Compound; Space group; Method; E_form [eV atom⁻¹]
GeB2Se5; C2; r2SCAN+rVV10; -0.2
MoNiO3; C2; r2SCAN+U; -1.6
NiCrC; R-3m; r2SCAN; 0.2
CuZn3O3; Pmm2; r2SCAN; -1.4
BaSb2Te4; P2_1/c; HSEsol; -0.7
BaGe2NbN5; Pna2_1; r2SCAN; -0.7
CuZrSc2; Cmcm; r2SCAN; -0.1
BaY2WTe6; P-3m1; r2SCAN; -1.0
WHf3N6; Ibca; r2SCAN; -1.5
MgGe2Se5; I-42d; r2SCAN+rVV10; -0.6
IrFeCaSi2; I-4m2; r2SCAN; -0.7
CoMnNa2H6; Fm-3m; r2SCAN; -0.2
Zr2CuO5; P2_1/c; r2SCAN; -3.0
SrNi2(PO4)2; R-3; r2SCAN+U; -2.4
RhSc2O5; C2/c; r2SCAN; -2.7
MoGa2O6; Pbcn; r2SCAN+rVV10; -2.1
Mn2Ba2OSe2F2; I4/mmm; r2SCAN; -2.6
Nb5B3; Amm2; r2SCAN; -0.7
GaV4O8; C2; r2SCAN; -2.4
MoCoSrN3; P2_1/c; r2SCAN; -0.6
ZrHfNi2S6; P-3m1; r2SCAN+rVV10; -1.3
Sc2NiLi2O5; R3m; r2SCAN; -2.8
Mg2OCN2; R-3m; r2SCAN+rVV10; -1.5
Bi4O5S; P4/mmm; r2SCAN+rVV10; -1.0